First-principles data

When orthorhombic Ti₆SnN₃ [Cmcm, orthorhombic] (compare: mixture) is calculated with LDA, the volume in LDA is 12.41 Å³ per atom, the formation energy in LDA is -1.496 eV per atom and the largest moment on an atom in LDA is 0.00 μB.

We ran r²SCAN on tetragonal Ca₂MgCdZr₂Ti₂O₁₂ [P4₂, tetragonal] and found that its bulk modulus is 186 GPa.

When AgPt in contact with Al₂O₃ is calculated with r²SCAN (remark: a learned potential made the glass), the work function of the parted electrode is 4.20 eV and the unrelaxed work of separation is 0.745 J/m².

When triclinic YBiHf₂O₈ [P1̄, triclinic] is calculated with GGA-PBEsol, the shear modulus is 56 GPa and the Young's modulus is 145 GPa.

We ran r2SCAN+rVV10 on a trigonal La₂O₂S(0001)/tetragonal LuPO₄(100) stack and found that its work of separation is 1.06 J/m², its shortest distance across is 2.11 Å and its interface dipole is -1.25 eV.

We ran r2SCAN+rVV10 on hexagonal Zr₄W₂GaB₁₀ [P6̄m2, hexagonal] (partner: Cu(111)) and found that its work of adhesion to Cu(111) by r2SCAN+rVV10 is 4.53 J/m².

When a cubic ZnS(110)/tetragonal MgSiAs₂(100) stack is calculated with r2SCAN+rVV10, the work of separation is 0.568 J/m², the shortest distance across is 2.28 Å and the interface dipole is -0.0606 eV.

When the cubic ZnTe(110)/anosovite-type Ta₃N₅(001) interface is calculated with r2SCAN+rVV10 with HSE06 band edges, the valence offset (film less substrate) is 0.254 eV and the conduction offset (film less substrate) is 0.0525 eV.

When the interface between W(110) and W₂C(101) is calculated with r2SCAN+rVV10, the work of separation is 5.03 J/m², the work of adhesion (at most twice the metal's surface energy) is 5.03 J/m², the contact angle is 73.4 degrees and the spacing is 1.52 Å.

When a cubic Ar(100)/stannite-type Ag₂ZnSnS₄(001) stack is calculated with r2SCAN+rVV10, the work of separation is 0.158 J/m², the shortest distance across is 3.31 Å and the interface dipole is -0.257 eV.

When a B1 LiF(100)/rhombohedral InGaZnO₄(112̄0) stack is calculated with r2SCAN+rVV10, the work of separation is 0.564 J/m², the shortest distance across is 2.05 Å and the interface dipole is -0.697 eV.

We ran r2SCAN+rVV10 on a tetragonal VNi₃(001)/tetragonal TiAl₃(001) stack and found that its work of separation is 4.81 J/m², its shortest distance across is 2.34 Å and its contact potential is 0.252 eV.

We ran r2SCAN+rVV10 on a hexagonal PbI₂(0001) [4H polytype]/tetragonal TeO₂(100) stack and found that its work of separation is 0.216 J/m², its shortest distance across is 3.66 Å and its interface dipole is -0.139 eV.

When monoclinic Pd₇Se₂(001) on a cubic HgF₂(100) substrate is calculated with r2SCAN+rVV10 with HSE06 band edges (remark: this method failed a lab check: a barrier's change between two metals on one substrate), the electron barrier is 0.0269 eV and the hole barrier is 2.46 eV.

We ran r2SCAN+rVV10 on Fm-3m VH2(111) on P3121 GeO2(10-11) and found that its shortest distance across is 1.76 Å.

When the cubic perovskite RbCaF₃(100)/tetragonal Rb₂CaH₄(001) interface, coincidence cell 2 is calculated with r2SCAN+rVV10 with HSE06 band edges, the valence offset (film less substrate) is -4.18 eV and the conduction offset (film less substrate) is 0.110 eV.